Relaxed structures from a DFT study of these cases:
- a Se vacancy with added F near the interface of h-BN on monolayer WSe2
- a Se vacancy near the interface of h-BN on monolayer WSe2

They can include metastable forms and reference structures, such as a clean host or a free molecule. Learned potentials proposed many of the starting structures, and made any amorphous part.

A periodic cell (B84FN84Se31W16, charge -3), relaxed in r2SCAN+rVV10:
216
Lattice="13.1978 0 0 0 11.4296 0 0 0 16.7688" pbc="T T T"
Se 4.57 0.898 1.337
Se 1.259 0.927 1.493
Se 2.946 9.448 1.504
Se 11.199 0.939 1.586
Se 9.537 3.778 1.615
Se 12.88 3.789 1.588
Se 1.331 6.617 1.577
Se 11.214 6.623 1.618
Se 4.635 6.659 1.597
Se 7.92 6.658 1.598
Se 9.569 9.49 1.624
Se 12.85 9.486 1.583
Se 7.877 0.884 1.668
Se 3.099 3.746 1.675
Se 6.218 3.777 1.668
Se 6.295 9.633 1.692
W 2.976 11.415 3.035
W 1.333 2.785 3.212
W 1.319 8.538 3.228
W 4.584 8.579 3.226
W 12.871 11.412 3.225
W 6.024 0.244 3.303
W 4.722 2.493 3.296
W 7.911 2.826 3.296
W 11.225 2.838 3.26
W 2.981 5.733 3.267
W 9.55 5.686 3.281
W 12.894 5.685 3.264
W 6.278 5.762 3.28
W 7.949 8.527 3.295
W 11.223 8.537 3.27
W 9.624 11.382 3.282
Se 1.435 0.894 4.842
Se 2.991 9.618 4.842
Se 7.927 0.902 4.943
Se 11.263 0.939 4.932
Se 3.051 3.703 4.868
Se 6.246 3.807 4.935
Se 9.569 3.775 4.94
Se 12.919 3.759 4.902
Se 11.232 6.622 4.927
Se 1.338 6.657 4.936
Se 4.611 6.702 4.922
Se 9.588 9.492 4.947
Se 12.89 9.511 4.9
Se 6.22 9.628 4.884
F 5.105 1.214 5.024
Se 7.92 6.649 4.976
B 2.612 0.278 8.298
N 4.025 0.549 8.284
B 0.256 1.094 8.327
B 6.853 1.094 8.328
N 1.669 1.367 8.338
B 4.498 1.909 8.293
N 5.911 2.182 8.324
B 2.142 2.727 8.323
N 3.555 2.997 8.335
B 6.381 3.542 8.334
B 12.981 3.543 8.339
N 1.197 3.815 8.343
B 4.025 4.358 8.33
B 1.668 5.175 8.34
N 3.082 5.448 8.339
B 3.554 6.808 8.339
B 1.197 7.624 8.348
N 2.611 7.897 8.333
B 5.439 8.441 8.341
B 3.083 9.258 8.302
N 4.497 9.529 8.312
B 0.726 10.074 8.324
B 7.323 10.074 8.337
N 2.139 10.347 8.317
B 4.968 10.891 8.284
N 6.382 11.163 8.322
N 12.98 11.163 8.334
B 9.208 0.278 8.375
N 10.623 0.548 8.389
N 8.267 1.367 8.395
B 11.095 1.909 8.364
N 12.509 2.182 8.35
B 8.738 2.726 8.375
N 10.153 2.998 8.388
N 7.796 3.815 8.373
B 10.623 4.359 8.365
N 5.438 4.632 8.362
N 12.037 4.632 8.371
B 8.265 5.175 8.371
N 9.681 5.448 8.374
B 5.909 5.992 8.377
B 12.509 5.992 8.377
N 0.724 6.263 8.383
N 7.323 6.263 8.404
B 10.153 6.809 8.372
N 4.968 7.082 8.383
N 11.567 7.082 8.401
B 7.795 7.624 8.371
N 9.21 7.897 8.374
B 12.039 8.441 8.367
N 0.255 8.712 8.363
N 6.854 8.712 8.364
B 9.68 9.258 8.355
N 11.095 9.53 8.365
N 8.737 10.347 8.369
B 11.566 10.891 8.35
N 2.599 0.272 11.587
N 9.198 0.272 11.631
B 4.014 0.544 11.59
B 10.612 0.544 11.629
N 0.242 1.088 11.607
N 6.841 1.088 11.613
B 1.657 1.361 11.596
B 8.255 1.361 11.626
N 4.485 1.905 11.593
N 11.084 1.905 11.63
B 5.899 2.177 11.607
B 12.498 2.177 11.62
N 2.128 2.721 11.6
N 8.727 2.721 11.634
B 3.542 2.993 11.599
B 10.141 2.993 11.635
N 6.37 3.538 11.62
N 12.969 3.538 11.622
B 1.186 3.81 11.612
B 7.784 3.81 11.632
N 4.013 4.354 11.61
N 10.612 4.354 11.639
B 5.428 4.626 11.618
B 12.026 4.626 11.632
N 1.657 5.17 11.616
N 8.256 5.17 11.64
B 3.071 5.443 11.613
B 9.669 5.443 11.641
N 5.899 5.987 11.626
N 12.498 5.987 11.632
B 0.714 6.259 11.621
B 7.313 6.259 11.634
N 3.542 6.803 11.613
N 10.141 6.803 11.642
B 4.956 7.076 11.617
B 11.555 7.075 11.635
N 1.185 7.62 11.616
N 7.784 7.62 11.635
B 2.6 7.892 11.609
B 9.198 7.892 11.638
N 5.428 8.436 11.614
N 12.026 8.436 11.63
B 0.243 8.708 11.617
B 6.841 8.708 11.623
N 3.071 9.252 11.598
N 9.67 9.252 11.636
B 4.485 9.525 11.6
B 11.084 9.525 11.631
N 0.714 10.069 11.606
N 7.313 10.069 11.621
B 2.128 10.341 11.595
B 8.727 10.341 11.629
N 4.956 10.885 11.594
N 11.555 10.885 11.626
B 6.37 11.158 11.608
B 12.969 11.158 11.612
B 2.598 0.263 14.827
N 4.01 0.533 14.796
N 1.655 1.352 14.823
N 2.125 10.332 14.847
B 9.195 0.263 14.899
N 10.609 0.533 14.882
B 0.242 1.079 14.882
B 6.839 1.079 14.891
N 8.253 1.351 14.879
B 4.482 1.893 14.852
B 11.082 1.894 14.905
N 5.896 2.167 14.871
N 12.496 2.167 14.896
B 2.127 2.711 14.865
B 8.724 2.711 14.909
N 3.541 2.982 14.852
N 10.139 2.982 14.902
B 6.367 3.527 14.909
B 12.967 3.528 14.909
N 1.183 3.799 14.888
N 7.782 3.8 14.911
B 4.011 4.343 14.897
B 10.61 4.344 14.923
N 5.424 4.617 14.892
N 12.023 4.617 14.899
B 1.654 5.16 14.898
B 8.252 5.16 14.925
N 3.068 5.433 14.896
N 9.667 5.433 14.926
B 5.895 5.977 14.894
B 12.495 5.977 14.892
N 0.711 6.248 14.87
N 7.309 6.248 14.891
B 3.54 6.793 14.893
B 10.139 6.794 14.923
N 4.954 7.066 14.867
N 11.553 7.066 14.883
B 1.183 7.609 14.885
B 7.781 7.609 14.916
N 2.597 7.881 14.878
N 9.196 7.882 14.921
B 5.425 8.427 14.89
B 12.025 8.426 14.899
N 0.241 8.697 14.875
N 6.84 8.697 14.896
B 3.068 9.243 14.88
B 9.666 9.243 14.928
N 4.482 9.515 14.868
N 11.082 9.515 14.908
B 0.712 10.059 14.883
B 7.309 10.059 14.913
N 8.723 10.332 14.907
B 4.953 10.876 14.862
B 11.553 10.876 14.905
N 6.367 11.148 14.881
N 12.967 11.148 14.887

A periodic cell (B84FN84Se31W16, charge -3), relaxed in r2SCAN+rVV10:
216
Lattice="13.1978 0 0 0 11.4296 0 0 0 16.7688" pbc="T T T"
Se 4.839 1.035 1.339
Se 3.156 3.883 1.5
Se 6.519 3.878 1.498
Se 11.437 0.964 1.592
Se 9.788 3.808 1.59
Se 13.081 3.805 1.592
Se 1.533 6.699 1.576
Se 4.835 6.737 1.578
Se 8.143 6.698 1.577
Se 11.436 6.684 1.605
Se 9.794 9.552 1.633
Se 13.078 9.553 1.633
Se 1.625 0.885 1.685
Se 8.042 0.881 1.692
Se 3.166 9.603 1.656
Se 6.507 9.604 1.656
W 4.838 2.868 3.035
W 1.579 2.891 3.22
W 8.094 2.895 3.219
W 3.19 5.738 3.224
W 6.482 5.74 3.223
W 9.83 0.021 3.3
W 13.045 0.021 3.299
W 3.525 0.104 3.293
W 6.134 0.094 3.298
W 11.434 2.851 3.268
W 9.773 5.72 3.252
W 13.102 5.721 3.253
W 1.5 8.553 3.277
W 4.837 8.607 3.275
W 8.178 8.551 3.278
W 11.436 8.584 3.285
Se 3.278 3.753 4.841
Se 6.399 3.755 4.839
Se 1.666 0.954 4.881
Se 8.003 0.952 4.878
Se 9.748 3.807 4.902
Se 13.12 3.804 4.902
Se 1.558 6.645 4.932
Se 8.119 6.644 4.93
Se 4.836 6.683 4.901
Se 11.437 6.652 4.922
Se 3.17 9.547 4.932
Se 6.505 9.544 4.934
Se 9.786 9.535 4.948
Se 13.085 9.538 4.947
F 4.839 0.407 5.017
Se 11.438 0.994 4.992
B 2.547 0.258 8.327
N 3.96 0.529 8.305
B 6.79 1.073 8.311
B 4.432 1.888 8.292
N 5.847 2.162 8.294
B 2.076 2.705 8.344
B 8.674 2.705 8.35
N 3.49 2.977 8.331
B 6.317 3.522 8.298
B 12.917 3.523 8.35
N 7.733 3.795 8.332
B 3.96 4.338 8.314
N 5.374 4.612 8.325
B 1.604 5.156 8.342
B 8.202 5.155 8.336
N 3.018 5.428 8.336
B 5.845 5.972 8.347
B 3.49 6.789 8.344
B 3.019 9.238 8.324
N 4.433 9.51 8.335
B 7.259 10.054 8.338
N 2.075 10.327 8.344
B 4.904 10.871 8.296
N 6.318 11.143 8.32
B 9.144 0.258 8.367
N 10.559 0.528 8.39
B 0.192 1.074 8.36
N 1.605 1.347 8.379
N 8.203 1.347 8.377
B 11.031 1.889 8.366
N 12.446 2.163 8.37
N 10.089 2.977 8.374
N 1.134 3.795 8.356
B 10.559 4.338 8.35
N 11.973 4.612 8.366
N 9.617 5.428 8.353
B 12.444 5.973 8.375
N 0.66 6.243 8.379
N 7.259 6.243 8.366
B 10.089 6.789 8.364
N 4.903 7.061 8.38
N 11.502 7.061 8.407
B 1.133 7.604 8.364
B 7.731 7.605 8.359
N 2.547 7.877 8.355
N 9.146 7.877 8.367
B 5.375 8.422 8.353
B 11.975 8.421 8.386
N 0.191 8.692 8.391
N 6.79 8.692 8.376
B 9.617 9.239 8.358
N 11.032 9.51 8.383
B 0.662 10.054 8.354
N 8.674 10.327 8.364
B 11.502 10.871 8.368
N 12.917 11.143 8.366
N 2.54 0.261 11.608
N 9.139 0.261 11.626
B 3.954 0.533 11.599
B 10.553 0.533 11.632
N 0.183 1.077 11.627
N 6.782 1.077 11.602
B 1.598 1.349 11.614
B 8.196 1.35 11.613
N 4.426 1.894 11.592
N 11.024 1.894 11.632
B 5.84 2.166 11.595
B 12.438 2.166 11.63
N 2.069 2.71 11.61
N 8.668 2.71 11.616
B 3.483 2.982 11.599
B 10.082 2.982 11.626
N 6.311 3.527 11.598
N 12.91 3.527 11.629
B 1.126 3.799 11.62
B 7.725 3.799 11.609
N 3.954 4.343 11.601
N 10.553 4.343 11.63
B 5.368 4.615 11.601
B 11.967 4.615 11.632
N 1.598 5.159 11.62
N 8.196 5.16 11.617
B 3.012 5.432 11.611
B 9.61 5.432 11.627
N 5.84 5.976 11.608
N 12.439 5.976 11.635
B 0.655 6.248 11.629
B 7.254 6.248 11.615
N 3.483 6.792 11.614
N 10.082 6.792 11.634
B 4.897 7.065 11.611
B 11.496 7.064 11.637
N 1.126 7.609 11.63
N 7.725 7.609 11.623
B 2.54 7.881 11.62
B 9.139 7.881 11.631
N 5.368 8.425 11.612
N 11.967 8.425 11.64
B 0.184 8.697 11.634
B 6.782 8.697 11.616
N 3.011 9.242 11.615
N 9.61 9.242 11.635
B 4.426 9.514 11.608
B 11.024 9.514 11.639
N 0.655 10.058 11.63
N 7.254 10.058 11.616
B 2.069 10.33 11.617
B 8.668 10.33 11.626
N 4.897 10.874 11.6
N 11.496 10.874 11.639
B 6.311 11.146 11.604
B 12.91 11.146 11.633
N 3.953 0.528 14.824
B 4.426 1.889 14.848
N 5.84 2.163 14.844
N 3.484 2.978 14.841
N 4.897 7.062 14.847
B 2.54 0.258 14.869
B 9.138 0.258 14.902
N 10.552 0.529 14.9
B 0.185 1.075 14.911
B 6.783 1.074 14.873
N 1.597 1.347 14.86
N 8.197 1.347 14.861
B 11.025 1.889 14.911
N 12.439 2.163 14.909
B 2.07 2.706 14.872
B 8.668 2.706 14.879
N 10.083 2.978 14.883
B 6.311 3.523 14.87
B 12.911 3.523 14.915
N 1.127 3.795 14.887
N 7.726 3.795 14.865
B 3.954 4.338 14.873
B 10.553 4.339 14.91
N 5.367 4.612 14.859
N 11.967 4.612 14.902
B 1.598 5.156 14.897
B 8.196 5.155 14.895
N 3.012 5.429 14.88
N 9.611 5.428 14.905
B 5.838 5.973 14.87
B 12.438 5.973 14.898
N 0.654 6.244 14.886
N 7.253 6.244 14.875
B 3.484 6.789 14.885
B 10.082 6.789 14.91
N 11.496 7.062 14.878
B 1.127 7.604 14.905
B 7.725 7.605 14.902
N 2.541 7.878 14.894
N 9.139 7.878 14.91
B 5.369 8.421 14.88
B 11.968 8.421 14.907
N 0.184 8.693 14.898
N 6.783 8.693 14.882
B 3.012 9.239 14.903
B 9.61 9.239 14.927
N 4.427 9.51 14.877
N 11.026 9.51 14.916
B 0.656 10.054 14.918
B 7.253 10.054 14.905
N 2.068 10.327 14.891
N 8.667 10.327 14.908
B 4.897 10.871 14.872
B 11.496 10.871 14.927
N 6.311 11.143 14.875
N 12.91 11.143 14.92

A periodic cell (B84FN84Se31W16, charge -3), relaxed in r2SCAN+rVV10:
216
Lattice="13.1978 0 0 0 11.4296 0 0 0 16.7688" pbc="T T T"
Se 4.908 0.996 1.346
Se 8.222 1.033 1.5
Se 6.531 9.557 1.511
Se 11.473 1.041 1.579
Se 9.8 3.898 1.587
Se 13.135 3.879 1.615
Se 8.151 6.717 1.582
Se 11.463 6.728 1.618
Se 1.563 6.756 1.588
Se 4.85 6.761 1.601
Se 9.817 9.582 1.589
Se 13.108 9.6 1.623
Se 1.596 0.991 1.666
Se 6.377 3.836 1.683
Se 3.258 3.887 1.666
Se 3.18 9.723 1.689
W 6.504 0.095 3.041
W 9.811 0.082 3.228
W 8.157 2.891 3.216
W 8.15 8.636 3.233
W 4.891 8.681 3.23
W 13.046 0.064 3.278
W 3.446 0.329 3.3
W 4.738 2.594 3.3
W 1.566 2.934 3.293
W 11.449 2.938 3.259
W 6.503 5.828 3.272
W 9.788 5.789 3.267
W 13.135 5.791 3.28
W 3.201 5.868 3.28
W 1.526 8.617 3.293
W 11.454 8.643 3.269
Se 8.047 0.998 4.844
Se 6.48 9.733 4.847
Se 1.544 1.008 4.938
Se 11.416 1.044 4.937
Se 6.423 3.79 4.867
Se 3.225 3.92 4.938
Se 9.764 3.869 4.907
Se 13.105 3.876 4.937
Se 11.448 6.73 4.927
Se 4.869 6.803 4.924
Se 8.146 6.756 4.941
Se 9.782 9.606 4.902
Se 13.088 9.604 4.942
Se 3.249 9.72 4.884
F 4.359 1.316 5.021
Se 1.562 6.747 4.983
B 2.552 0.239 8.332
B 9.15 0.239 8.347
N 3.966 0.509 8.309
B 6.794 1.055 8.304
B 4.437 1.87 8.295
N 5.852 2.143 8.297
B 8.68 2.687 8.345
N 3.495 2.958 8.348
B 6.322 3.503 8.302
N 7.738 3.776 8.338
B 3.965 4.318 8.331
N 5.379 4.592 8.336
B 8.207 5.136 8.338
B 7.736 7.585 8.344
B 5.38 8.401 8.348
N 6.795 8.673 8.347
B 3.024 9.219 8.329
B 9.622 9.219 8.342
N 4.439 9.49 8.336
B 0.667 10.034 8.35
B 7.264 10.035 8.316
N 2.08 10.307 8.345
N 8.679 10.307 8.342
B 4.908 10.851 8.297
N 6.323 11.124 8.306
N 10.564 0.509 8.37
B 0.198 1.055 8.359
N 1.61 1.327 8.389
N 8.208 1.327 8.358
B 11.037 1.87 8.358
N 12.451 2.143 8.37
B 2.082 2.686 8.359
N 10.094 2.958 8.37
B 12.923 3.504 8.361
N 1.139 3.776 8.375
B 10.565 4.319 8.355
N 11.978 4.593 8.379
B 1.61 5.136 8.363
N 3.023 5.409 8.362
N 9.622 5.409 8.356
B 5.85 5.952 8.354
B 12.45 5.953 8.388
N 0.665 6.224 8.395
N 7.264 6.224 8.362
B 3.495 6.769 8.361
B 10.094 6.77 8.365
N 4.909 7.042 8.391
N 11.508 7.042 8.412
B 1.139 7.585 8.37
N 2.552 7.858 8.363
N 9.151 7.858 8.359
B 11.98 8.402 8.381
N 0.196 8.673 8.386
N 11.037 9.49 8.367
B 11.508 10.852 8.353
N 12.922 11.124 8.358
N 2.538 0.242 11.611
N 9.137 0.242 11.61
B 3.952 0.514 11.601
B 10.551 0.514 11.621
N 0.181 1.058 11.628
N 6.78 1.058 11.593
B 1.596 1.33 11.62
B 8.194 1.33 11.604
N 4.424 1.875 11.598
N 11.023 1.875 11.627
B 5.838 2.147 11.597
B 12.437 2.147 11.631
N 2.067 2.691 11.622
N 8.666 2.691 11.611
B 3.481 2.963 11.611
B 10.08 2.963 11.623
N 6.309 3.507 11.603
N 12.908 3.507 11.636
B 1.125 3.779 11.632
B 7.723 3.779 11.61
N 3.952 4.324 11.616
N 10.551 4.324 11.631
B 5.366 4.596 11.611
B 11.966 4.596 11.637
N 1.596 5.14 11.636
N 8.195 5.14 11.618
B 3.01 5.412 11.626
B 9.608 5.412 11.627
N 5.838 5.957 11.615
N 12.437 5.956 11.642
B 0.653 6.229 11.639
B 7.252 6.229 11.615
N 3.481 6.773 11.625
N 10.08 6.773 11.631
B 4.895 7.045 11.616
B 11.494 7.045 11.636
N 1.124 7.589 11.637
N 7.723 7.589 11.615
B 2.539 7.862 11.627
B 9.137 7.862 11.621
N 5.367 8.406 11.609
N 11.965 8.406 11.636
B 0.182 8.678 11.635
B 6.78 8.678 11.607
N 3.01 9.222 11.618
N 9.609 9.222 11.62
B 4.424 9.495 11.606
B 11.023 9.494 11.628
N 0.653 10.039 11.629
N 7.252 10.039 11.601
B 2.067 10.311 11.619
B 8.666 10.311 11.609
N 4.895 10.855 11.596
N 11.494 10.855 11.628
B 6.309 11.127 11.594
B 12.908 11.127 11.628
N 3.942 0.509 14.829
B 6.772 1.055 14.848
N 8.186 1.327 14.822
N 5.83 2.144 14.845
N 6.773 8.673 14.849
N 6.301 11.124 14.85
B 2.53 0.238 14.872
B 9.127 0.239 14.869
N 10.542 0.51 14.884
B 0.174 1.055 14.909
N 1.587 1.327 14.864
B 4.415 1.87 14.861
B 11.014 1.87 14.904
N 12.429 2.143 14.908
B 2.06 2.687 14.891
B 8.657 2.687 14.872
N 3.473 2.958 14.871
N 10.072 2.958 14.884
B 6.3 3.503 14.888
B 12.9 3.504 14.923
N 1.117 3.776 14.905
N 7.716 3.776 14.883
B 3.944 4.319 14.905
B 10.542 4.319 14.916
N 5.357 4.593 14.886
N 11.956 4.593 14.912
B 1.588 5.136 14.923
B 8.185 5.136 14.906
N 3.002 5.409 14.912
N 9.6 5.409 14.907
B 5.828 5.953 14.885
B 12.428 5.953 14.908
N 0.644 6.224 14.905
N 7.242 6.224 14.879
B 3.474 6.77 14.905
B 10.072 6.77 14.904
N 4.886 7.042 14.858
N 11.485 7.042 14.877
B 1.117 7.585 14.917
B 7.714 7.585 14.885
N 2.53 7.858 14.908
N 9.129 7.858 14.891
B 5.358 8.402 14.869
B 11.958 8.402 14.9
N 0.174 8.673 14.9
B 3.002 9.219 14.908
B 9.6 9.219 14.901
N 4.416 9.491 14.873
N 11.015 9.491 14.895
B 0.645 10.035 14.917
B 7.242 10.034 14.87
N 2.058 10.307 14.892
N 8.657 10.307 14.872
B 4.886 10.852 14.863
B 11.485 10.852 14.911
N 12.9 11.124 14.913

A periodic cell (B84FN84Se31W16, charge -3), relaxed in r2SCAN+rVV10:
216
Lattice="13.1978 0 0 0 11.4296 0 0 0 16.7688" pbc="T T T"
Se 4.521 0.898 1.396
Se 1.226 0.859 1.529
Se 2.91 3.769 1.524
Se 6.217 3.781 1.515
Se 2.865 9.42 1.513
Se 11.125 0.895 1.568
Se 9.472 3.717 1.607
Se 12.793 3.742 1.581
Se 1.234 6.607 1.576
Se 4.558 6.633 1.589
Se 7.835 6.604 1.584
Se 11.123 6.594 1.602
Se 9.467 9.468 1.643
Se 12.769 9.454 1.598
Se 6.194 9.602 1.742
Se 7.709 0.802 1.751
W 4.627 2.744 3.099
W 2.975 11.314 3.102
W 1.284 2.769 3.191
W 6.197 5.634 3.248
W 12.798 5.647 3.248
W 2.897 5.652 3.218
W 1.249 8.51 3.241
W 12.781 11.38 3.232
W 7.778 2.818 3.26
W 11.157 2.773 3.255
W 9.472 5.634 3.262
W 7.85 8.441 3.291
W 4.484 8.538 3.252
W 11.132 8.497 3.269
W 9.556 11.386 3.291
W 5.751 0.17 3.456
Se 1.37 0.853 4.824
Se 2.986 3.659 4.819
Se 7.806 0.874 4.921
Se 6.124 3.681 4.919
Se 9.475 3.72 4.91
Se 12.847 3.72 4.883
Se 1.265 6.595 4.904
Se 4.526 6.609 4.892
Se 11.14 6.578 4.92
Se 2.909 9.534 4.913
Se 6.174 9.475 4.924
Se 9.481 9.46 4.929
Se 12.799 9.471 4.903
Se 11.191 0.906 4.957
Se 7.825 6.555 4.954
F 5.025 0.584 5.352
B 2.637 0.291 8.307
N 4.047 0.562 8.307
B 0.279 1.107 8.323
B 6.876 1.106 8.319
N 1.692 1.38 8.333
B 4.521 1.92 8.287
N 5.934 2.195 8.315
N 12.533 2.195 8.342
B 2.165 2.739 8.309
N 3.578 3.011 8.312
B 6.404 3.554 8.321
B 13.004 3.556 8.325
N 1.22 3.828 8.323
B 4.049 4.371 8.311
B 10.646 4.372 8.35
N 5.461 4.645 8.345
B 1.692 5.189 8.325
N 3.105 5.461 8.321
B 3.578 6.822 8.325
B 1.221 7.637 8.343
N 2.634 7.91 8.33
B 5.463 8.456 8.334
B 3.107 9.272 8.304
N 4.52 9.543 8.311
B 0.75 10.088 8.326
B 7.346 10.088 8.341
N 2.162 10.36 8.326
B 4.992 10.906 8.284
N 6.406 11.175 8.327
N 13.004 11.176 8.335
B 9.232 0.291 8.374
N 10.647 0.562 8.392
N 8.291 1.38 8.385
B 11.118 1.922 8.358
B 8.761 2.738 8.359
N 10.177 3.011 8.373
N 7.819 3.828 8.354
N 12.06 4.645 8.356
B 8.289 5.188 8.358
N 9.704 5.461 8.36
B 5.933 6.005 8.363
B 12.532 6.006 8.363
N 0.748 6.277 8.371
N 7.346 6.276 8.397
B 10.176 6.822 8.36
N 4.991 7.095 8.366
N 11.59 7.095 8.387
B 7.818 7.637 8.369
N 9.233 7.91 8.368
B 12.062 8.455 8.359
N 0.279 8.726 8.359
N 6.877 8.726 8.368
B 9.703 9.272 8.353
N 11.119 9.543 8.361
N 8.761 10.36 8.371
B 11.589 10.904 8.351
N 2.623 0.285 11.588
N 9.222 0.285 11.629
B 4.038 0.557 11.589
B 10.636 0.557 11.626
N 0.267 1.102 11.604
N 6.866 1.102 11.611
B 1.681 1.374 11.592
B 8.279 1.374 11.621
N 4.509 1.918 11.589
N 11.108 1.918 11.624
B 5.923 2.19 11.6
B 12.522 2.19 11.612
N 2.152 2.735 11.591
N 8.751 2.735 11.625
B 3.567 3.007 11.589
B 10.165 3.007 11.626
N 6.394 3.551 11.608
N 12.993 3.551 11.611
B 1.21 3.823 11.6
B 7.808 3.823 11.62
N 4.038 4.367 11.595
N 10.636 4.367 11.627
B 5.452 4.64 11.604
B 12.051 4.639 11.62
N 1.681 5.184 11.602
N 8.28 5.184 11.627
B 3.095 5.456 11.599
B 9.694 5.456 11.63
N 5.923 6 11.613
N 12.522 6 11.62
B 0.738 6.272 11.61
B 7.337 6.272 11.622
N 3.566 6.816 11.603
N 10.165 6.816 11.633
B 4.981 7.089 11.607
B 11.579 7.089 11.627
N 1.21 7.633 11.609
N 7.809 7.633 11.629
B 2.624 7.905 11.602
B 9.222 7.905 11.632
N 5.452 8.45 11.61
N 12.051 8.449 11.625
B 0.267 8.722 11.613
B 6.866 8.722 11.619
N 3.095 9.266 11.597
N 9.694 9.266 11.634
B 4.509 9.538 11.599
B 11.108 9.538 11.628
N 0.738 10.082 11.606
N 7.337 10.082 11.622
B 2.153 10.354 11.595
B 8.751 10.354 11.628
N 4.98 10.899 11.597
N 11.579 10.898 11.624
B 6.394 11.171 11.608
B 12.993 11.171 11.611
B 2.62 0.278 14.836
N 4.033 0.548 14.811
N 1.678 1.367 14.829
B 4.505 1.908 14.848
N 3.563 2.998 14.838
B 9.218 0.277 14.905
N 10.632 0.548 14.878
B 0.265 1.094 14.883
B 6.862 1.093 14.901
N 8.276 1.366 14.891
B 11.104 1.909 14.898
N 5.919 2.182 14.869
N 12.519 2.182 14.888
B 2.149 2.726 14.855
B 8.747 2.726 14.905
N 10.162 2.997 14.893
B 6.39 3.543 14.889
B 12.989 3.543 14.895
N 1.206 3.815 14.869
N 7.805 3.815 14.892
B 4.034 4.358 14.87
B 10.633 4.359 14.91
N 5.447 4.632 14.86
N 12.046 4.632 14.886
B 1.677 5.175 14.877
B 8.275 5.175 14.905
N 3.091 5.448 14.872
N 9.69 5.448 14.913
B 5.918 5.992 14.871
B 12.518 5.992 14.88
N 0.734 6.263 14.855
N 7.332 6.263 14.872
B 3.564 6.809 14.878
B 10.162 6.809 14.917
N 4.977 7.082 14.856
N 11.576 7.081 14.879
B 1.206 7.624 14.877
B 7.804 7.624 14.911
N 2.62 7.896 14.872
N 9.219 7.896 14.92
B 5.448 8.441 14.892
B 12.047 8.441 14.901
N 0.264 8.713 14.877
N 6.862 8.713 14.902
B 3.091 9.258 14.88
B 9.689 9.258 14.932
N 4.505 9.53 14.876
N 11.104 9.53 14.912
B 0.735 10.074 14.886
B 7.332 10.074 14.922
N 2.148 10.347 14.852
N 8.746 10.347 14.914
B 4.976 10.891 14.874
B 11.575 10.891 14.906
N 6.39 11.163 14.894
N 12.989 11.163 14.89
